Simulation summary

| compound | space group | theory | result |
|---|---|---|---|
| SnAs3Te6 | P21/m | r2SCAN+rVV10 | field gradient Vzz (Sn) 3.81 ×10²¹ V/m²; field gradient's asymmetry (Sn) 0.16 |
| Zr4PtSi | No. 124 | DFT-r2SCAN | field gradient Vzz (Zr) 6.02 ×10²¹ V/m²; field gradient's asymmetry (Zr) 0.55; quadrupole coupling size (Zr) 25.6 MHz; highest NQR line (Zr) 7.29 MHz; field gradient Vzz (Si) 4.70 ×10²¹ V/m²; field gradient's asymmetry (Si) 0.00 |
| La3SbO7 | No. 63 | DFT-r2SCAN | field gradient Vzz (Sb) 13.3 ×10²¹ V/m²; field gradient's asymmetry (Sb) 0.29; quadrupole coupling size (Sb) 175 MHz; highest NQR line (Sb) 51.5 MHz |
| Mn3Co | P4/mmm | DFT-r2SCAN | field gradient Vzz (Co) -1.01 ×10²¹ V/m²; field gradient's asymmetry (Co) 0.00; quadrupole coupling size (Co) 10.2 MHz; highest NQR line (Co) 2.19 MHz |
| AgCrZrS4 | No. 8 | DFT-r2SCAN | field gradient Vzz (Ag) -4.12 ×10²¹ V/m²; field gradient's asymmetry (Ag) 0.16; field gradient Vzz (Cr) 1.21 ×10²¹ V/m²; field gradient's asymmetry (Cr) 0.51; quadrupole coupling size (Cr) 4.38 MHz; highest NQR line (Cr) 2.28 MHz |
| NaRuO3 | R-3 | DFT-r2SCAN | field gradient Vzz (Na) 0.075 ×10²¹ V/m²; field gradient's asymmetry (Na) 0.00; quadrupole coupling size (Na) 0.188 MHz; highest NQR line (Na) 0.094 MHz; field gradient Vzz (Ru) 5.33 ×10²¹ V/m²; field gradient's asymmetry (Ru) 0.00 |
| AgInO(SeO4) | No. 15 | DFT-r2SCAN | field gradient Vzz (Ag) -10.6 ×10²¹ V/m²; field gradient's asymmetry (Ag) 0.49; field gradient Vzz (In) -30.9 ×10²¹ V/m²; field gradient's asymmetry (In) 0.07; quadrupole coupling size (In) 576 MHz; highest NQR line (In) 96.0 MHz |
| LiBeAsO4 | I-4 | DFT-r2SCAN | field gradient Vzz (Li) 0.155 ×10²¹ V/m²; field gradient's asymmetry (Li) 0.00; quadrupole coupling size (Li) 0.150 MHz; highest NQR line (Li) 0.075 MHz; field gradient Vzz (Be) -0.053 ×10²¹ V/m²; field gradient's asymmetry (Be) 0.00 |
| AlCr5S8 | No. 216 | DFT-r2SCAN | field gradient Vzz (Al) 0.00 ×10²¹ V/m² |
| TcAl6 | No. 63 | DFT-r2SCAN | field gradient Vzz (Tc) -0.91 ×10²¹ V/m²; field gradient's asymmetry (Tc) 0.27; quadrupole coupling size (Tc) 2.85 MHz; highest NQR line (Tc) 0.472 MHz |
| C11H15N3O3S | No. 2 | r2SCAN+rVV10 | field gradient Vzz (S) 4.18 ×10²¹ V/m²; field gradient's asymmetry (S) 0.33; quadrupole coupling size (S) 7.02 MHz; highest NQR line (S) 3.57 MHz |
| PbCdO3 | Pnma | DFT-r2SCAN | field gradient Vzz (Pb) 11.2 ×10²¹ V/m²; field gradient's asymmetry (Pb) 0.19; field gradient Vzz (Cd) -9.14 ×10²¹ V/m²; field gradient's asymmetry (Cd) 0.10 |
| Ba2SrAlGe2 | No. 72 | DFT-r2SCAN | field gradient Vzz (Ba) -11.6 ×10²¹ V/m²; field gradient's asymmetry (Ba) 0.05; quadrupole coupling size (Ba) 66.1 MHz; highest NQR line (Ba) 33.1 MHz; field gradient Vzz (Sr) -5.30 ×10²¹ V/m²; field gradient's asymmetry (Sr) 0.47 |
| HfNbCu2Si4 | No. 99 | DFT-r2SCAN | field gradient Vzz (Hf) 1.90 ×10²¹ V/m²; field gradient's asymmetry (Hf) 0.00; quadrupole coupling size (Hf) 155 MHz; highest NQR line (Hf) 33.2 MHz; field gradient Vzz (Nb) -2.86 ×10²¹ V/m²; field gradient's asymmetry (Nb) 0.00 |
| Hf4SiC2As | No. 187 | DFT-r2SCAN | field gradient Vzz (Si) -8.21 ×10²¹ V/m²; field gradient's asymmetry (Si) 0.00; field gradient Vzz (C) 0.11 ×10²¹ V/m²; field gradient's asymmetry (C) 0.00; field gradient Vzz (As) -2.20 ×10²¹ V/m²; field gradient's asymmetry (As) 0.00 |
| YAuGa3 | I-4m2 | DFT-r2SCAN | field gradient Vzz (Y) 2.09 ×10²¹ V/m²; field gradient's asymmetry (Y) 0.00 |
| SrAgF4 | C2/m | DFT-r2SCAN | field gradient Vzz (F) 9.62 ×10²¹ V/m²; field gradient's asymmetry (F) 0.07 |
| TlSbO2 | C2/c | r2SCAN+rVV10 | field gradient Vzz (Tl) 11.8 ×10²¹ V/m²; field gradient's asymmetry (Tl) 0.46; field gradient Vzz (Sb) -33.5 ×10²¹ V/m²; field gradient's asymmetry (Sb) 0.40; quadrupole coupling size (Sb) 439 MHz; highest NQR line (Sb) 128 MHz |
| Sr2Pd4PtSb3 | No. 115 | DFT-r2SCAN | field gradient Vzz (Sr) -0.99 ×10²¹ V/m²; field gradient's asymmetry (Sr) 0.35; quadrupole coupling size (Sr) 7.29 MHz; highest NQR line (Sr) 1.20 MHz |
| Rb3Ca2H4F3 | No. 71 | DFT-r2SCAN | field gradient Vzz (Ca) 1.17 ×10²¹ V/m²; field gradient's asymmetry (Ca) 0.78; quadrupole coupling size (Ca) 1.16 MHz; highest NQR line (Ca) 0.232 MHz |
| Au3Al | No. 12 | DFT-r2SCAN | field gradient Vzz (Al) 1.14 ×10²¹ V/m²; field gradient's asymmetry (Al) 0.45; quadrupole coupling size (Al) 4.04 MHz; highest NQR line (Al) 1.17 MHz |
| AgCuPtF6 | No. 102 | r2SCAN+U | field gradient Vzz (Ag) 1.40 ×10²¹ V/m²; field gradient's asymmetry (Ag) 0.98; field gradient Vzz (Cu) 0.67 ×10²¹ V/m²; field gradient's asymmetry (Cu) 0.50; quadrupole coupling size (Cu) 3.59 MHz; highest NQR line (Cu) 1.87 MHz |
| CaPt2SnSi | No. 129 | DFT-r2SCAN | field gradient Vzz (Ca) 1.36 ×10²¹ V/m²; field gradient's asymmetry (Ca) 0.00; quadrupole coupling size (Ca) 1.34 MHz; highest NQR line (Ca) 0.287 MHz; field gradient Vzz (Sn) -12.1 ×10²¹ V/m²; field gradient's asymmetry (Sn) 0.00 |
| FrNiAlF6 | No. 74 | r2SCAN+U | field gradient Vzz (Fr) 1.98 ×10²¹ V/m²; field gradient's asymmetry (Fr) 0.85; field gradient Vzz (Ni) -3.58 ×10²¹ V/m²; field gradient's asymmetry (Ni) 0.02; quadrupole coupling size (Ni) 14.0 MHz; highest NQR line (Ni) 7.00 MHz |